{"formula": "Co at the (11-21)[1-100] symmetric tilt grain boundary in hcp Ru", "case": "substituting for Ru, 1.19 solute atoms per nm²", "xc": "PBEsol + Landauer transport", "remark": "the same calculation in r2SCAN missed its lab check on pure metals' clean boundaries; what a magnetic solute adds depends strongly on the functional; the functionals differ on the solute's moment; may not be converged", "spin-up specific resistance [fΩ m²]": 0.862, "AR_↓ [fΩ m²]": 0.826}
{"formula": "Mn at the Σ7 (111) twist grain boundary in fcc Cu", "case": "substituting for Cu, 0.86 solute atoms per nm²", "xc": "PBEsol + Landauer transport", "remark": "the same calculation in r2SCAN missed its lab check on pure metals' clean boundaries; the solute changed the boundary's structure; the functionals differ widely on the added resistance; what a magnetic solute adds depends strongly on the functional; may not be converged", "spin-up specific resistance [fΩ m²]": 0.223, "AR_↓ [fΩ m²]": 0.290}
{"formula": "the B20 CoSi(001) / 4 atomic planes of bcc Ta(110) / B20 CoSi(001) junction", "case": "listed from the bottom up, matched at 5:12:5 surface cells, strained by up to 3.2%, each crystal's close-packed rows turned from the last one's by 8° then 8°", "xc": "r2SCAN + Landauer transport", "remark": "this method missed its lab check on sharp joins of pure metals; an idealized interface; may not be converged; sensitive to the cell, as the crystal has few channels", "spin-up specific resistance [fΩ m²]": 93.4, "AR_↓ [fΩ m²]": 94.1}
{"formula": "Mn_Ru substitution at the Σ3 (111)[1-10] STGB in CsCl-type RuAl", "case": "1.62 solute atoms per nm²", "xc": "LDA + Landauer transport", "remark": "the same calculation in r2SCAN missed its lab check on pure metals' clean boundaries; what a magnetic solute adds depends strongly on the functional; may not be converged", "spin-up specific resistance [fΩ m²]": 2.72, "AR_↓ [fΩ m²]": 3.34}
{"formula": "Mn substituting for Si at the Σ11 (113)[1-10] symmetric tilt grain boundary in fluorite CoSi2", "case": "1.07 solute atoms per nm²", "xc": "PBEsol + Landauer transport", "remark": "the same calculation in r2SCAN missed its lab check on pure metals' clean boundaries; what a magnetic solute adds depends strongly on the functional; may not be converged", "spin-up specific resistance [fΩ m²]": 2.81, "AR_↓ [fΩ m²]": 3.50}
{"formula": "(30-34) symmetric tilt grain boundary about the [1-210] axis in hcp Ti", "xc": "r2SCAN + Landauer transport", "remark": "this method missed its lab check", "spin-up specific resistance [fΩ m²]": 5.21, "AR_↓ [fΩ m²]": 5.24}
{"formula": "Mn substituting for Cu at the (101)[010] symmetric tilt grain boundary in θ-CuAl2", "case": "4.34 solute atoms per nm²", "xc": "LDA + Landauer transport", "remark": "the same calculation in r2SCAN missed its lab check on pure metals' clean boundaries; a lower structure of the clean boundary exists; the solute hardly binds there; the solute's site lies off the boundary plane; the functionals differ widely on the added resistance; what a magnetic solute adds depends strongly on the functional; the functionals differ on the solute's moment; may not be converged", "spin-up specific resistance [fΩ m²]": 2.32, "AR_↓ [fΩ m²]": 3.11}
{"formula": "the Σ5 (310)[001] symmetric tilt grain boundary in bcc V", "xc": "LDA + Landauer transport", "remark": "the same calculation in r2SCAN missed its lab check; its magnetic state is unsure; may not be converged", "spin-up specific resistance [fΩ m²]": 1.02, "AR_↓ [fΩ m²]": 1.02}
{"formula": "Mn at the Σ5 (310)[001] symmetric tilt boundary in body-centred cubic Mo", "case": "substituting for Mo, 3.19 solute atoms per nm²", "xc": "PBEsol + Landauer transport", "remark": "the same calculation in r2SCAN missed its lab check on pure metals' clean boundaries; the functionals differ widely on the added resistance; what a magnetic solute adds depends strongly on the functional; the functionals differ on the solute's moment; may not be converged", "spin-up specific resistance [fΩ m²]": 1.55, "AR_↓ [fΩ m²]": 1.29}
{"formula": "Mn solute at the Ir Σ5(210)[001] STGB (fcc)", "case": "substituting for Ir, 1.21 solute atoms per nm²", "xc": "PBEsol + Landauer transport", "remark": "the same calculation in r2SCAN missed its lab check on pure metals' clean boundaries; what a magnetic solute adds depends strongly on the functional; may not be converged", "spin-up specific resistance [fΩ m²]": 0.964, "AR_↓ [fΩ m²]": 0.992}
{"formula": "Mn solute at the fcc Rh Σ5 (001) twist boundary", "case": "substituting for Rh, 2.77 solute atoms per nm²", "xc": "r2SCAN + Landauer transport", "remark": "this method missed its lab check on pure metals' clean boundaries; what a magnetic solute adds depends strongly on the functional; may not be converged", "spin-up specific resistance [fΩ m²]": 0.944, "AR_↓ [fΩ m²]": 1.07}
{"formula": "(22-43) twinning boundary in the WC-type phase of TaN", "xc": "r2SCAN + Landauer transport", "remark": "this method missed its lab check on pure metals' clean boundaries; sensitive to the cell, as the crystal has few channels", "spin-up specific resistance [fΩ m²]": 763, "AR_↓ [fΩ m²]": 343}
{"formula": "fcc Rh(111) / Al-terminated θ-CuAl2(110) junction", "case": "listed from the bottom up, matched at 3:1 surface cells, strained by up to 2.6%, close-packed rows parallel", "xc": "PBEsol + Landauer transport", "remark": "the same calculation in r2SCAN missed its lab check on sharp joins of pure metals; an idealized interface; its magnetic state is unsure", "spin-up specific resistance [fΩ m²]": 3.18, "AR_↓ [fΩ m²]": 3.18}
{"formula": "C11b MoSi2 (112)[1-10] symmetric tilt GB with Mn on Mo sites", "case": "1.22 solute atoms per nm²", "xc": "PBEsol + Landauer transport", "remark": "the same calculation in r2SCAN missed its lab check on pure metals' clean boundaries; the functionals differ widely on the added resistance; what a magnetic solute adds depends strongly on the functional; the functionals differ on the solute's moment; may not be converged; sensitive to the cell, as the crystal has few channels; its magnetic state is unsure", "spin-up specific resistance [fΩ m²]": 29.6, "AR_↓ [fΩ m²]": 29.6}
{"formula": "L10 TiAl(101) / 4 atomic planes of hcp Ru(0001) / L10 TiAl(101) junction", "case": "listed from the bottom up, matched at 2:4:2 surface cells, strained by up to 2.7%, close-packed rows parallel, the two leads aligned", "xc": "LDA + Landauer transport", "remark": "the same calculation in r2SCAN missed its lab check on sharp joins of pure metals; an idealized interface; its magnetic state is unsure", "spin-up specific resistance [fΩ m²]": 2.86, "AR_↓ [fΩ m²]": 2.86}
{"formula": "body-centred cubic W(110) / melt-quenched Ti2ON / body-centred cubic W(110) structure with a Ti2ON thickness near 10 Å", "case": "the lowest in energy of 3 small samples, listed from the bottom up, close-packed rows parallel", "xc": "PBEsol + Landauer transport", "remark": "the same calculation in r2SCAN missed its lab check on sharp joins of pure metals; a learned potential made the glass; the film has reacted with the leads; its magnetic state is unsure", "spin-up specific resistance [fΩ m²]": 10.2, "AR_↓ [fΩ m²]": 10.2}
{"formula": "bcc Mo(110) / 9 atomic planes of O-terminated monoclinic MoO2(010) / hcp Ru(0001) junction", "case": "listed from the bottom up, matched at 23:6:27 surface cells, strained by up to 4%, each crystal's close-packed rows turned from the last one's by 5° then 24°", "xc": "PBEsol + Landauer transport", "remark": "the same calculation in r2SCAN missed its lab check on sharp joins of pure metals; an idealized interface; a layer is distorted or partly rebuilt; its magnetic state is unsure; a lower structure may exist", "spin-up specific resistance [fΩ m²]": 6.73, "AR_↓ [fΩ m²]": 6.73}
{"formula": "bcc Mo(110) / 28.3 O atoms per nm² / bcc W(110) junction", "case": "listed from the bottom up, strained by up to 0.3%, close-packed rows parallel", "xc": "LDA + Landauer transport", "remark": "the same calculation in r2SCAN missed its lab check on sharp joins of pure metals; an idealized interface; its magnetic state is unsure", "spin-up specific resistance [fΩ m²]": 25.4, "AR_↓ [fΩ m²]": 25.4}
{"formula": "manganese substituted for nickel at the (110) twin boundary in MnP-structured NiSi", "case": "1.47 solute atoms per nm²", "xc": "LDA + Landauer transport", "remark": "the same calculation in r2SCAN missed its lab check on pure metals' clean boundaries; the functionals differ widely on the added resistance; what a magnetic solute adds depends strongly on the functional; the functionals differ on the solute's moment; may not be converged; its magnetic state is unsure", "spin-up specific resistance [fΩ m²]": 3.02, "AR_↓ [fΩ m²]": 3.02}
{"formula": "Mn substituting for Ni at the Σ3 (111)[1-10] symmetric tilt grain boundary in CsCl-type NiAl", "case": "7.04 solute atoms per nm²", "xc": "LDA + Landauer transport", "remark": "the same calculation in r2SCAN missed its lab check on pure metals' clean boundaries; what a magnetic solute adds depends strongly on the functional; may not be converged", "spin-up specific resistance [fΩ m²]": 1.69, "AR_↓ [fΩ m²]": 2.92}
{"formula": "Ti on the Al site at the Σ5 (210)[001] symmetric tilt grain boundary of L1_2 Al3Sc", "case": "0.89 solute atoms per nm²", "xc": "LDA + Landauer transport", "remark": "the same calculation in r2SCAN missed its lab check on pure metals' clean boundaries; what a magnetic solute adds depends strongly on the functional; the functionals differ on the solute's moment; may not be converged; its magnetic state is unsure", "spin-up specific resistance [fΩ m²]": 3.94, "AR_↓ [fΩ m²]": 3.94}
{"formula": "substitutional Mn on Si sites at the (011) twin boundary in C54 TiSi2", "case": "3.53 solute atoms per nm², with a the shortest axis and c the longest", "xc": "r2SCAN + Landauer transport", "remark": "this method missed its lab check on pure metals' clean boundaries; what a magnetic solute adds depends strongly on the functional; the functionals differ on the solute's moment; may not be converged", "spin-up specific resistance [fΩ m²]": 4.08, "AR_↓ [fΩ m²]": 2.88}
{"formula": "interface between fcc Cu(111) and C40-type VSi2(0001)", "case": "listed from the bottom up, matched at 3:1 surface cells, strained by up to 1.7%, close-packed rows parallel", "xc": "r2SCAN + Landauer transport", "remark": "this method missed its lab check on sharp joins of pure metals; an idealized interface; its magnetic state is unsure", "spin-up specific resistance [fΩ m²]": 7.08, "AR_↓ [fΩ m²]": 6.86}
{"formula": "Co at the Σ9 (114)[1-10] symmetric tilt grain boundary in bcc W", "case": "substituting for W, 2.35 solute atoms per nm²", "xc": "PBEsol + Landauer transport", "remark": "the same calculation in r2SCAN missed its lab check on pure metals' clean boundaries; the functionals differ widely on the added resistance; what a magnetic solute adds depends strongly on the functional; the functionals differ on the solute's moment; may not be converged; its magnetic state is unsure", "spin-up specific resistance [fΩ m²]": 2.64, "AR_↓ [fΩ m²]": 2.64}